MnNiCd6 (P4/mmm) / GGA-PBEsol / net magnetic moment μ: 0.44 μB per atom
NbWV2S8 (P3m1), point defect Y_Nb, substituted fraction x = 1/4 / r2SCAN+D3(BJ) / N(E) within ~0.4 eV of EF: 0.275 states/eV per atom / electron spin polarization in an energy window around EF: -20.43 % / M_tot per cell: 7.761 μB / maximum spin magnetic moment on a single atom: 1.005 μB
BaRuZnP, (100)-oriented slab, ~8 Å thick, indexed on the ordered crystal's axes, outermost Ru replaced by Ni / r²SCAN / N(E) within ~0.2 eV of EF: 0.412 states/eV per atom
TaIr2Ga (P4/mmm), neutral H interstitial, 32-atom cell / r2SCAN+SOC / N(E) within ~0.4 eV of EF: 0.356 states/eV per atom
CaMg4Rh (Pmma), neutral point defect Ca_Rh, 48-atom host supercell, chemical potentials taken from the elemental phases / HSE (remark: doubtful: it includes the strain energy of another functional's geometry) / ΔEf: 3.57 eV
HZn2BO4 (P2_1), neutral point defect V_B, simulation box of 32 atoms / SOGGA / M_tot per cell: 1 μB / maximum spin magnetic moment on a single atom: 0.575 μB
Ge4Bi3InTe10 (Pm), neutral point defect V_Ge (site 2 of 4), 36-atom host supercell, chemical potentials taken from the elemental phases / r2SCAN+rVV10 / ΔEf: 0.80 eV
potassium tin tribromide (KSnBr3) (Cmcm), (100) slab, 6.4 Å thick / HLE16 / electron affinity (EA): 3.65 eV
Ag2HPS4 (P1), point defect Si_P, substituted fraction x = 1/4 / r²SCAN / unit-cell edge length a: 5.545 Å / b: 5.554 Å / unit-cell parameter c: 6.408 Å / avg. dopant–NN distance (4 neighbors): 2.132 Å / ΔV_atom/V_atom: 0.627 %
MgPtPdAl (F-43m), (110) slab, 13.1 Å thick / mBEEF / WF: 4.62 eV
Li2CaBr4 (C2/m), point defect Te_Br (3-fold site), substituted fraction x = 1/20 / r2SCAN0 (remark: doubtful) / computed largest energy gap near the Fermi level: 2.804 eV
ZrPd2Sb (P63/mmc), Si substituting for Sb, 1 in 8 / r²SCAN / N(E) within ~0.4 eV of EF: 0.497 states/eV per atom
Ti2Al2Hf2C5 (R-3m), neutral point defect V_Hf, 33-atom host supercell, chemical potentials taken from the elemental phases / SevenNet-0 (machine-learned potential) / ΔEf: 6.02 eV
TlAu3O6 (C2/m) / HSE06+D3 / computed minimum direct band gap: 2.778 eV
MnAu5Cu (P4/mmm), neutral Cu-on-Au antisite (11-fold site), 28-atom cell, from the pure elements / MS0 (remark: doubtful: it includes the strain energy of another functional's geometry) / ΔEf: 0.40 eV
Mg2AgInS4 (Cm), neutral point defect V_Mg (site 2 of 2), simulation box of 32 atoms / r²SCAN (remark: doubtful: the moment doesn't fit the electron count, so bands are partly filled on this k-mesh) / M_tot per cell: 0.940 μB / maximum spin magnetic moment on a single atom: 0.225 μB